Relaxed structures from a DFT study of these cases:
- H2 adsorbed on Cu2O(100) with 5.6 bridging OH per nm² (a model of copper's native oxide), carrying the product of O-H* + Mo(NtBu)2(NMe2)2 → O-Mo(NtBu)2(NMe2)* + HNMe2
- the reaction Mo(NtBu)2(NMe2)* + H2 → MoH(NtBu)(NHtBu)(NMe2)* on Cu2O(100) with 5.6 bridging OH per nm² (a model of copper's native oxide), carrying the product of O-H* + Mo(NtBu)2(NMe2)2 → O-Mo(NtBu)2(NMe2)* + HNMe2
- the reaction Mo(NtBu)2(NMe2)* + H2 → MoH(NtBu)2* + HNMe2 on Cu2O(100) with 5.6 bridging OH per nm² (a model of copper's native oxide), carrying the product of O-H* + Mo(NtBu)2(NMe2)2 → O-Mo(NtBu)2(NMe2)* + HNMe2

They can include metastable forms and reference structures, such as a clean host or a free molecule. Learned potentials proposed many of the starting structures, and made any amorphous part.

A slab (C10Cu64H41MoN3O40), relaxed in r2SCAN+rVV10 with the first 56 atoms held:
159
Lattice="11.9648 0 0 0 11.9648 0 0 0 30" pbc="T T F"
H 2.984 0.804 6.008
H 8.967 0.816 6.012
H 5.975 3.802 6.002
H 11.955 3.81 6.005
H 2.991 6.791 6.003
H 8.97 6.787 6
H -0.001 9.783 6.015
H 5.982 9.79 6.003
O 5.976 2.989 6.521
O 11.957 2.994 6.521
O 2.989 5.976 6.522
O 8.971 5.975 6.521
O 5.98 8.975 6.521
O 11.962 8.967 6.53
O 2.984 11.954 6.526
O 8.966 11.963 6.525
Cu 1.565 0.014 7.71
Cu 4.402 0.014 7.711
Cu 7.549 0.019 7.712
Cu 10.384 0.017 7.71
Cu 1.411 3.013 7.706
Cu 4.558 3.011 7.706
Cu 7.394 3.013 7.707
Cu 10.54 3.014 7.707
Cu 1.57 6.001 7.706
Cu 4.406 5.999 7.708
Cu 7.552 5.999 7.706
Cu 10.388 6.001 7.708
Cu 1.416 8.988 7.714
Cu 4.563 8.997 7.706
Cu 7.397 8.995 7.708
Cu 10.542 8.988 7.713
O 5.975 0.001 8.656
O 2.984 2.988 8.651
O 8.967 2.99 8.653
O 5.98 5.982 8.652
O 11.962 5.983 8.652
O 2.992 8.972 8.655
O 8.968 8.971 8.656
O 11.957 11.963 8.655
Cu 2.983 1.487 9.714
Cu 5.978 1.505 9.71
Cu 8.969 1.488 9.714
Cu 11.958 1.503 9.708
Cu 2.985 4.491 9.708
Cu 5.98 4.481 9.716
Cu 8.97 4.493 9.71
Cu 11.96 4.482 9.714
Cu 2.989 7.469 9.715
Cu 5.978 7.486 9.708
Cu 8.969 7.469 9.718
Cu 11.961 7.485 9.71
Cu 2.986 10.476 9.71
Cu 5.977 10.464 9.718
Cu 8.969 10.476 9.71
Cu 11.958 10.46 9.715
O 0.007 2.991 10.784
O 5.996 2.991 10.788
O 3.016 5.975 10.784
O 8.905 5.976 10.789
O 5.98 8.97 10.794
O 11.955 8.972 10.796
O 2.973 11.961 10.794
O 9.004 11.962 10.793
Cu 1.51 2.954 11.837
Cu 1.495 6.029 11.812
Cu 10.416 6.025 11.828
Cu 4.51 2.948 11.862
Cu 7.488 2.965 11.859
Cu 10.486 2.98 11.859
Cu 4.484 5.966 11.888
Cu 7.433 5.972 11.892
Cu 1.488 8.988 11.867
Cu 4.493 8.967 11.879
Cu 7.468 8.966 11.878
Cu 10.468 8.978 11.879
Cu 1.503 11.934 11.901
Cu 4.48 11.947 11.852
Cu 7.507 11.947 11.859
Cu 10.488 11.941 11.884
O 11.94 6.094 12.845
O 3.002 2.891 12.903
O 8.99 2.946 12.918
O 2.988 8.988 12.935
O 8.969 8.972 12.946
O 5.994 11.942 12.9
O 5.954 5.968 12.986
O 0.008 11.931 12.977
Cu 0.066 4.498 13.74
Cu 0.07 1.581 13.849
Cu 2.974 4.487 13.801
Cu 8.954 4.542 13.825
Cu 3.042 1.361 13.912
Cu 9.033 1.39 13.889
Cu 6.044 1.534 13.869
Cu 6.025 4.379 13.903
Cu 2.898 7.406 13.864
Cu 9.014 7.401 13.894
Cu 0.017 7.598 13.902
Cu 5.985 7.553 13.91
Cu 0.02 10.365 13.935
Cu 6.005 10.385 13.873
Cu 9.013 10.542 13.897
Cu 3.052 10.553 13.893
O 0.155 3.08 14.886
O 2.962 5.926 14.941
O 8.954 5.949 15.021
O 6.059 2.939 15.066
O 5.976 8.986 15.078
O 11.957 8.966 15.147
O 3.088 11.934 15.132
O 9.035 11.954 15.093
H 6.896 2.938 15.548
H 2.24 5.771 15.579
H 9.744 5.815 15.571
H 0.817 8.967 15.649
H 6.794 8.984 15.591
H 3.953 11.938 15.564
H 9.877 11.936 15.566
H 11.934 11.721 16.534
H 4.105 4.366 16.621
H 9.316 2.901 16.698
Mo 0.15 3.586 16.729
H 2.533 9.792 16.655
H 8.391 4.372 17.048
H 2.54 9.145 17.029
N 10.477 4.584 17.212
N 1.487 4.668 17.176
H 3.328 6.689 17.193
C 9.267 3.782 17.347
H 2.232 0.424 17.448
H 10.468 0.042 17.521
H 3.539 2.978 17.562
C 3.795 4.039 17.614
C 11.535 11.768 17.553
N 0.192 2.124 17.669
H 9.526 6.374 17.775
H 11.302 6.401 17.85
C 10.42 5.789 18.028
H 11.651 10.781 18.007
C 2.594 4.852 18.106
C 2.948 6.345 18.155
H 4.638 4.162 18.299
C 0.322 0.869 18.361
H 9.125 3.438 18.381
H 2.067 6.932 18.426
C 1.804 0.491 18.45
H 3.719 6.518 18.909
H 1.914 11.488 18.944
H 2.358 1.236 19.023
H 10.365 5.547 19.099
H 1.89 3.338 19.483
C 2.171 4.39 19.504
H 10.623 1.278 19.688
C 11.676 1.002 19.759
H 1.312 4.968 19.851
H 2.991 4.523 20.213
H 11.753 0.054 20.296
H 0.233 1.77 20.332

A slab (C10Cu64H39MoN3O40), relaxed in r2SCAN+rVV10 with the first 56 atoms held:
157
Lattice="11.9648 0 0 0 11.9648 0 0 0 30" pbc="T T F"
H 2.984 0.804 6.008
H 8.967 0.816 6.012
H 5.975 3.802 6.002
H 11.955 3.81 6.005
H 2.991 6.791 6.003
H 8.97 6.787 6
H -0.001 9.783 6.015
H 5.982 9.79 6.003
O 5.976 2.989 6.521
O 11.957 2.994 6.521
O 2.989 5.976 6.522
O 8.971 5.975 6.521
O 5.98 8.975 6.521
O 11.962 8.967 6.53
O 2.984 11.954 6.526
O 8.966 11.963 6.525
Cu 1.565 0.014 7.71
Cu 4.402 0.014 7.711
Cu 7.549 0.019 7.712
Cu 10.384 0.017 7.71
Cu 1.411 3.013 7.706
Cu 4.558 3.011 7.706
Cu 7.394 3.013 7.707
Cu 10.54 3.014 7.707
Cu 1.57 6.001 7.706
Cu 4.406 5.999 7.708
Cu 7.552 5.999 7.706
Cu 10.388 6.001 7.708
Cu 1.416 8.988 7.714
Cu 4.563 8.997 7.706
Cu 7.397 8.995 7.708
Cu 10.542 8.988 7.713
O 5.975 0.001 8.656
O 2.984 2.988 8.651
O 8.967 2.99 8.653
O 5.98 5.982 8.652
O 11.962 5.983 8.652
O 2.992 8.972 8.655
O 8.968 8.971 8.656
O 11.957 11.963 8.655
Cu 2.983 1.487 9.714
Cu 5.978 1.505 9.71
Cu 8.969 1.488 9.714
Cu 11.958 1.503 9.708
Cu 2.985 4.491 9.708
Cu 5.98 4.481 9.716
Cu 8.97 4.493 9.71
Cu 11.96 4.482 9.714
Cu 2.989 7.469 9.715
Cu 5.978 7.486 9.708
Cu 8.969 7.469 9.718
Cu 11.961 7.485 9.71
Cu 2.986 10.476 9.71
Cu 5.977 10.464 9.718
Cu 8.969 10.476 9.71
Cu 11.958 10.46 9.715
O 5.908 2.989 10.787
O 11.933 2.991 10.788
O 3.021 5.976 10.787
O 8.973 5.979 10.796
O 0.032 8.971 10.791
O 5.963 8.971 10.791
O 3 11.962 10.789
O 9.006 11.96 10.792
Cu 7.419 2.981 11.826
Cu 10.399 2.991 11.809
Cu 10.485 6.017 11.849
Cu 7.468 8.955 11.847
Cu 1.531 0.012 11.887
Cu 1.431 2.987 11.9
Cu 4.429 2.971 11.882
Cu 1.538 5.989 11.865
Cu 4.509 5.968 11.866
Cu 7.479 5.974 11.872
Cu 1.515 8.977 11.876
Cu 4.49 8.972 11.892
Cu 10.504 8.965 11.859
Cu 7.51 11.943 11.864
Cu 4.492 11.953 11.863
Cu 10.511 11.952 11.857
O 8.909 2.977 12.892
O 0.034 6.033 12.911
O 8.986 8.951 12.889
O 5.999 11.928 12.914
O 0.04 0.021 12.95
O 2.931 2.959 12.956
O 5.988 5.969 12.951
O 2.996 8.981 12.965
Cu 8.992 1.376 13.825
Cu 11.693 1.605 13.832
Cu 11.676 4.45 13.784
Cu 8.919 4.578 13.83
Cu 9.059 10.512 13.844
Cu 3.068 1.403 13.912
Cu 6.133 1.521 13.872
Cu 6.105 4.384 13.882
Cu 3.146 4.523 13.883
Cu 3.141 7.399 13.885
Cu 9.015 7.41 13.879
Cu 6.037 7.546 13.893
Cu 0.06 7.592 13.88
Cu 0.063 10.402 13.879
Cu 6.058 10.373 13.884
Cu 3.07 10.552 13.911
O 11.322 3.04 14.897
O 6.251 2.943 15.031
O 3.369 5.958 15.014
O 8.93 5.992 15.035
O 9.137 11.922 15.033
O 0.083 8.999 15.087
O 6.07 8.968 15.079
O 3.106 11.961 15.11
H 7.142 2.959 15.43
H 10.027 11.922 15.414
H 0.932 9.017 15.549
H 9.688 5.902 15.643
H 6.906 8.956 15.562
H 3.955 11.961 15.572
H 2.703 5.945 15.71
H 0.847 6.538 16.318
H 0.454 0.039 16.409
Mo 10.539 3.309 16.63
H 10.675 7.662 16.942
H 1.973 1.942 16.987
N 8.591 3.056 16.99
H 8 5.083 17.002
H 8.7 0.95 17.127
N 10.855 4.983 17.11
H 7.079 1.62 17.285
H 6.71 3.929 17.363
H 1.542 5.263 17.357
C 0.963 6.191 17.351
C 8.135 1.781 17.54
C 7.772 4.153 17.516
C 0.216 11.865 17.469
N 11.365 2.156 17.63
H 11.17 11.46 17.563
H 1.503 6.951 17.921
C 10.73 7.241 17.949
H 0.92 11.133 17.874
C 1.752 1.797 18.047
C 11.539 5.939 17.952
C 0.337 1.234 18.219
H 9.717 7.056 18.311
H 2.487 1.102 18.46
H 8.226 1.775 18.636
H 1.849 2.754 18.562
H 7.939 4.28 18.594
H 11.202 7.982 18.6
H 0.247 4.444 19.363
C 11.667 5.389 19.373
C 0 1.049 19.7
H 10.954 0.654 19.813
H 10.677 5.208 19.797
H 0.233 6.097 20.013
H 0.702 0.352 20.163
H 0.058 2.004 20.226

A slab (C10Cu64H41MoN3O40), relaxed in r2SCAN+rVV10 with the first 56 atoms held:
159
Lattice="11.9648 0 0 0 11.9648 0 0 0 30" pbc="T T F"
H 2.984 0.804 6.008
H 8.967 0.816 6.012
H 5.975 3.802 6.002
H 11.955 3.81 6.005
H 2.991 6.791 6.003
H 8.97 6.787 6
H -0.001 9.783 6.015
H 5.982 9.79 6.003
O 5.976 2.989 6.521
O 11.957 2.994 6.521
O 2.989 5.976 6.522
O 8.971 5.975 6.521
O 5.98 8.975 6.521
O 11.962 8.967 6.53
O 2.984 11.954 6.526
O 8.966 11.963 6.525
Cu 1.565 0.014 7.71
Cu 4.402 0.014 7.711
Cu 7.549 0.019 7.712
Cu 10.384 0.017 7.71
Cu 1.411 3.013 7.706
Cu 4.558 3.011 7.706
Cu 7.394 3.013 7.707
Cu 10.54 3.014 7.707
Cu 1.57 6.001 7.706
Cu 4.406 5.999 7.708
Cu 7.552 5.999 7.706
Cu 10.388 6.001 7.708
Cu 1.416 8.988 7.714
Cu 4.563 8.997 7.706
Cu 7.397 8.995 7.708
Cu 10.542 8.988 7.713
O 5.975 0.001 8.656
O 2.984 2.988 8.651
O 8.967 2.99 8.653
O 5.98 5.982 8.652
O 11.962 5.983 8.652
O 2.992 8.972 8.655
O 8.968 8.971 8.656
O 11.957 11.963 8.655
Cu 2.983 1.487 9.714
Cu 5.978 1.505 9.71
Cu 8.969 1.488 9.714
Cu 11.958 1.503 9.708
Cu 2.985 4.491 9.708
Cu 5.98 4.481 9.716
Cu 8.97 4.493 9.71
Cu 11.96 4.482 9.714
Cu 2.989 7.469 9.715
Cu 5.978 7.486 9.708
Cu 8.969 7.469 9.718
Cu 11.961 7.485 9.71
Cu 2.986 10.476 9.71
Cu 5.977 10.464 9.718
Cu 8.969 10.476 9.71
Cu 11.958 10.46 9.715
O 6.042 2.988 10.79
O 11.946 2.99 10.795
O 2.946 5.975 10.784
O 8.916 5.979 10.793
O 6.007 8.973 10.791
O 11.942 8.973 10.788
O 2.973 11.959 10.792
O 9.03 11.962 10.79
Cu 1.522 2.979 11.79
Cu 4.532 2.986 11.834
Cu 7.405 5.992 11.848
Cu 1.482 8.942 11.839
Cu 4.504 8.924 11.849
Cu 4.505 11.951 11.816
Cu 1.492 0.016 11.888
Cu 10.504 0.042 11.893
Cu 7.525 3.003 11.882
Cu 10.465 3.012 11.875
Cu 1.463 5.917 11.875
Cu 4.435 5.97 11.857
Cu 10.409 5.985 11.865
Cu 7.495 8.982 11.878
Cu 10.476 8.958 11.892
Cu 7.539 11.959 11.862
O 3.011 2.978 12.86
O 5.916 5.995 12.934
O 11.914 5.976 12.907
O 2.987 8.871 12.888
O 6.013 11.951 12.88
O 0.016 0.087 12.995
O 9.006 3.055 12.981
O 8.987 8.97 12.963
Cu 3.084 1.39 13.78
Cu 6.021 1.548 13.846
Cu 3.064 4.522 13.847
Cu 8.686 4.669 13.844
Cu 0.087 7.577 13.83
Cu 3.069 10.46 13.791
Cu 9.036 1.439 13.856
Cu 0.267 1.693 13.873
Cu 5.932 4.403 13.866
Cu 2.954 7.32 13.879
Cu 8.673 7.424 13.908
Cu 5.896 7.577 13.878
Cu 0.096 10.443 13.878
Cu 5.973 10.394 13.853
Cu 9.049 10.558 13.881
Cu 11.214 5.179 14.437
O 3.155 11.904 14.933
O 5.961 2.958 15.037
O 0.472 3.135 14.954
O 0.143 8.998 15.03
O 9.115 0.025 15.056
O 3.036 5.91 15.054
O 8.293 6.04 15.075
O 5.862 9.005 15.066
H 4.012 11.893 15.379
H 9.99 0.024 15.466
H 6.779 2.993 15.548
H 1.001 8.991 15.475
H 2.239 5.808 15.615
H 6.662 8.967 15.604
H 9.032 5.986 15.7
H 10.71 4.942 15.847
H 9.257 3.463 15.981
H 3.505 2.021 16.356
H 1.591 0.307 16.699
Mo 0.252 3.67 16.673
H 0.208 6.185 16.679
H 8.793 2.085 16.995
C 9.245 3.086 17.004
H 2.365 7.775 16.951
N 0.883 5.524 17.056
C 3.638 1.981 17.437
H 3.58 5.647 17.449
N 1.367 2.768 17.648
N 10.591 3.009 17.555
H 8.61 3.748 17.61
H 4.306 1.151 17.681
H 0.777 8.111 17.69
C 1.696 0.404 17.78
H 4.112 2.911 17.75
C 1.755 7.648 17.851
C 2.289 1.776 18.141
H 2.365 11.579 18.131
C 1.606 6.159 18.184
H 0.723 0.274 18.257
C 2.986 5.542 18.359
H 2.898 4.485 18.597
H 10.164 1.304 18.723
H 2.25 8.173 18.67
C 10.549 2.326 18.838
H 3.51 6.034 19.182
H 11.536 2.291 19.287
H 11.757 6.426 19.35
H 9.873 2.853 19.524
C 0.788 5.993 19.469
C 2.458 1.889 19.661
H 0.674 4.931 19.703
H 2.829 2.873 19.947
H 3.175 1.14 20.002
H 1.512 1.71 20.175
H 1.281 6.482 20.313

A slab (C10Cu64H39MoN3O40), relaxed in r2SCAN+rVV10 with the first 56 atoms held:
157
Lattice="11.9648 0 0 0 11.9648 0 0 0 30" pbc="T T F"
H 2.984 0.804 6.008
H 8.967 0.816 6.012
H 5.975 3.802 6.002
H 11.955 3.81 6.005
H 2.991 6.791 6.003
H 8.97 6.787 6
H -0.001 9.783 6.015
H 5.982 9.79 6.003
O 5.976 2.989 6.521
O 11.957 2.994 6.521
O 2.989 5.976 6.522
O 8.971 5.975 6.521
O 5.98 8.975 6.521
O 11.962 8.967 6.53
O 2.984 11.954 6.526
O 8.966 11.963 6.525
Cu 1.565 0.014 7.71
Cu 4.402 0.014 7.711
Cu 7.549 0.019 7.712
Cu 10.384 0.017 7.71
Cu 1.411 3.013 7.706
Cu 4.558 3.011 7.706
Cu 7.394 3.013 7.707
Cu 10.54 3.014 7.707
Cu 1.57 6.001 7.706
Cu 4.406 5.999 7.708
Cu 7.552 5.999 7.706
Cu 10.388 6.001 7.708
Cu 1.416 8.988 7.714
Cu 4.563 8.997 7.706
Cu 7.397 8.995 7.708
Cu 10.542 8.988 7.713
O 5.975 0.001 8.656
O 2.984 2.988 8.651
O 8.967 2.99 8.653
O 5.98 5.982 8.652
O 11.962 5.983 8.652
O 2.992 8.972 8.655
O 8.968 8.971 8.656
O 11.957 11.963 8.655
Cu 2.983 1.487 9.714
Cu 5.978 1.505 9.71
Cu 8.969 1.488 9.714
Cu 11.958 1.503 9.708
Cu 2.985 4.491 9.708
Cu 5.98 4.481 9.716
Cu 8.97 4.493 9.71
Cu 11.96 4.482 9.714
Cu 2.989 7.469 9.715
Cu 5.978 7.486 9.708
Cu 8.969 7.469 9.718
Cu 11.961 7.485 9.71
Cu 2.986 10.476 9.71
Cu 5.977 10.464 9.718
Cu 8.969 10.476 9.71
Cu 11.958 10.46 9.715
O 8.967 -0.001 10.789
O 0.014 2.989 10.785
O 5.931 2.991 10.789
O 2.991 5.976 10.788
O 8.927 5.98 10.792
O 6.035 8.97 10.794
O 11.945 8.968 10.798
O 3.009 11.962 10.787
Cu 7.434 3.008 11.841
Cu 10.46 2.995 11.816
Cu 1.482 5.981 11.838
Cu 1.498 8.954 11.842
Cu 7.484 0.003 11.871
Cu 1.492 2.957 11.877
Cu 4.457 2.98 11.887
Cu 4.461 5.98 11.891
Cu 7.444 5.988 11.883
Cu 10.426 5.998 11.852
Cu 4.537 8.951 11.858
Cu 7.509 8.994 11.903
Cu 10.472 8.986 11.904
Cu 1.522 11.904 11.859
Cu 10.465 11.913 11.851
Cu 4.498 11.95 11.862
O 8.955 3.035 12.865
O 11.938 5.994 12.896
O 3.016 8.935 12.888
O 0.012 11.833 12.896
O 5.989 11.954 12.935
O 2.971 2.954 12.966
O 5.953 5.994 12.961
O 8.994 9.037 13
Cu 8.937 1.482 13.842
Cu 11.919 1.478 13.766
Cu 11.901 4.406 13.817
Cu 8.957 4.589 13.843
Cu 3.029 1.366 13.889
Cu 5.973 1.567 13.874
Cu 5.958 4.416 13.895
Cu 2.879 4.547 13.872
Cu 2.898 7.381 13.858
Cu 8.99 7.44 13.907
Cu 0.022 7.529 13.898
Cu 6.019 7.563 13.908
Cu 0.031 10.298 13.898
Cu 6.025 10.389 13.892
Cu 3.055 10.489 13.862
Cu 8.995 10.619 13.945
O 11.802 2.925 14.87
O 8.893 0.114 15.066
O 5.922 2.983 15.059
O 2.785 5.973 15.051
O 8.947 5.99 15.054
O 0.034 8.908 15.124
O 6.016 8.983 15.09
O 3.065 11.896 15.057
H 1.893 5.965 15.426
H 3.906 11.895 15.532
H 6.732 2.982 15.584
H 9.766 5.938 15.565
H 0.869 8.928 15.609
H 6.837 8.985 15.597
H 9.644 0.24 15.679
H 3.211 3.514 16.352
H 0.882 11.114 16.526
H 10.434 10.298 16.565
Mo 11.467 2.664 16.735
H 8.531 2.399 16.775
H 7.955 4.084 16.916
N 11.006 0.974 17.071
H 3.162 1.892 17.062
C 3.272 2.955 17.289
C 8.62 3.323 17.35
N 9.989 3.805 17.334
H 2.234 5.469 17.583
C 10.315 10.656 17.59
C 0.77 11.312 17.594
N 0.895 3.143 17.66
H 4.261 3.127 17.718
H 9.288 11.002 17.73
H 9.427 5.786 17.76
H 1.491 0.122 17.858
C 11.309 11.781 17.9
H 11.149 5.418 18.014
C 10.138 5.025 18.108
H 1.005 10.403 18.154
C 2.178 3.407 18.263
H 10.491 9.809 18.258
H 8.28 3.122 18.376
C 2.29 4.914 18.521
H 3.25 5.141 18.988
H 9.931 4.848 19.173
H 1.492 5.249 19.186
C 11.18 0.217 19.374
H 2.235 1.572 19.424
H 10.159 0.542 19.586
H 11.859 1.039 19.602
C 2.294 2.648 19.588
H 11.418 11.336 20.023
H 3.252 2.872 20.063
H 1.492 2.941 20.267
